OH-terminated α-cristobalite SiO2(101) bearing 4.9 single Si–OH groups per square nanometer, Si atom (in C4H13N2O3Si; bonded to H and 2 N, and to O of the surface) of the adsorbed product of the step O-SiH(NMe2)2* + O3 → O-SiH(NMe2)(NMeCH2-OOOH)* (earlier: SiH(NMe2)3 binds at O-H and loses NMe2 as HNMe2), coverage 0.61 per nm² by HSE06 ΔSCF on r2SCAN+rVV10 geometries (remark: not checked against measurements; the product may have lower forms) → Si 2p3/2 core-level shift relative to Si bonded to H and 3 N in gas-phase SiH(NMe2)3 1.29 eV
zinc-blende ZnS(110), with one H2S for each top Zn, a third of them split into SH and H, etch step *Zn + *SH + HF(g) → *Zn-F + H2S(g) (HF turning SH into H2S), 1.22 nm² cell by r2SCAN+rVV10 (remark: the reference surface relaxed to a lower form; the saddle covers only a later part of the step) → r(Zn-F) at the TS, bond formed 1.95 Å, r(S-H) at the TS, bond formed 1.50 Å, fluorine-hydrogen distance in the transition-state geometry, for the bond that breaks 1.34 Å, sulfur-zinc distance in the transition-state geometry, for the bond that breaks 2.38 Å, lower-bound estimate of the imaginary harmonic frequency at the transition state 67 cm^-1
hexagonal lanthanum(III) oxide (P-3m1), substitutional F on the O site complexed with an O monovacancy, charge -1, spin 1, on the O site with 6 La at a mean 2.73 Å and the O site with 4 La at a mean 2.39 Å, about Cs symmetry, nucleus: F with 6 La at 2.67 to 2.95 Å and 3 O at 2.96 to 3.06 Å, part of the defect, 4.91 Å from the atom with the most spin by hybrid DFT (HSE06) → atomic spin population (Voronoi partitioning) 0.038 electrons, integrated s spin density inside the atomic PAW sphere 0.001 electrons, site-projected net spin of p character (PAW sphere) 0.004 electrons
Si(110) bearing one H per top Si atom, following adsorption of 4.8 HCl per nm², reaction HCl(g) → HCl(surface, split or whole), 1.25 nm² cell by r2SCAN+rVV10 (remark: this method missed its lab check on metals; a rebuilt layer, which a real surface needn't reach) → interval-averaged reaction energy (coverage from 3.2/nm² to the current coverage) -0.76 eV
amorphous Al2O3 on an amorphous In3GaZn2O8 substrate, Ga atom (bonded to 4 O at 1.85 to 1.92 Å; 2.8 Å from the defect's centre; 1.2 Å into the amorphous In3GaZn2O8 from the interface) at an O vacancy with added H (charge +1; 0.8 Å into the amorphous In3GaZn2O8 from the interface) in a stack by HSE06 ΔSCF (remark: atoms' shifts narrowly missed their lab check; one small model of the interface) → Ga 2p chemical shift relative to the same atom in the absence of the defect 0.44 eV
amorphous multicomponent oxide with In, Ga and Zn cations in a mole ratio of 1:2:1, O atom (neighbours Ga at 1.86 Å (which has 4 O), Ga at 1.88 Å (4 O), Zn at 1.90 Å (3 O); 2.85 Å from the defect) at an O vacancy (charge +2; the missing O was bonded to 1 In, 1 Ga and 2 Zn; nearest metals Ga at 2.5 Å, In at 2.6 Å, Zn at 2.6 Å, Zn at 3.4 Å and Ga at 3.5 Å) by HSE06 on r2SCAN geometries (remark: such values missed their lab check; a learned potential made the glass) → nuclear quadrupole coupling constant C_Q of ¹⁷O 6.80 MHz, quadrupole asymmetry parameter η 0.27
freestanding ZrO2 membrane with (001) faces and 6 cation layers, derived from the polar oIII polymorph (Pca2_1), polar axis c, 1×2 cell, with 2 × (OH⁻ added on the positive face and H⁺ added on the negative face), doped with 1 Al for Zr and 1 F for O per 53 Å² cell, dopants in the middle layers by r2SCAN+rVV10 (remark: not checked against measurements; includes a rearrangement of a face) → Al solution energy with corundum Al2O3 and HF as sources and monoclinic ZrO2 and H2O as sinks -0.210 eV per Al
α-Al2O3 (0001) (hydroxylated, bridging OH: 15.3 nm⁻²), Al atom (in C4H10AlO4; bonded to O and C, and to 3 O of the surface) of the adsorbed product of the step O-AlMe(OiPr)* + O3 → O-AlMe(OCMe2-OOOH)* (earlier: AlMe2(OiPr) monomer binds at O-H and loses Me as CH4), coverage 0.73 per nm² by PBEsol ΔSCF on r2SCAN+rVV10 geometries (remark: not checked against measurements; the product may have lower forms) → relative Al 2p3/2 binding energy (zero at Al bonded to O and 2 C in gas-phase Me2AlOiPr) -1.90 eV
O interstitial near the SiO2/4H-SiC(11-20) interface, 0.8 Å into the amorphous SiO2 from interface 1, bonded to 2 Si at charge +1, bonded to 2 Si at charge -2 by TASK (remark: one site in one model; its rebonding leaves an atom further out short of a bond; the defect moves or rebonds away from this site; not converged with the cell's size; its depth differs with its charge; the same calculation in HSE06 missed its lab check) → Et − Ev (-1/-2), 4H-SiC 1.22 eV
magnesium monoxide, substitutional Li on the Mg site, charge 0, spin 1/2, about C4v symmetry, nucleus: Mg with 6 O at 2.06 to 2.14 Å, 2.14 Å from the atom with the most spin, mean of 4 alike by DD-PBE0 on HSE06 geometries (remark: HSE06, which gave the structure, may spread the hole too far) → ²⁵Mg NQCC 3.61 MHz, atomic spin population (Voronoi partitioning) -0.006 electrons
electrode reaction [MoOCl2(OH)3]²⁻ + H⁺ + e⁻ = [MoCl2(OH)4]²⁻ (aq) by PBE0-D3(BJ)/SMD//B3LYP-D4 with 12 explicit outer waters (remark: the method's mean absolute error on like measurements is 0.19 V) → E°_red (vs. SHE) -0.09 V
(111) face of bare platinum, ordered monolayer of the sulfonic acid C18H38O3S (R-SO3H → RSO3* + ½ H2, R = octadecyl), 5 molecules per nm², 1 per cell by rev-vdW-DF2 (remark: includes a rearrangement of the surface) → count of tail torsion angles in the gauche state 0 per cell, mean count of surface attachment bonds 2 per molecule, average adsorbate–substrate bond length d(O–Pt) 2.19 Å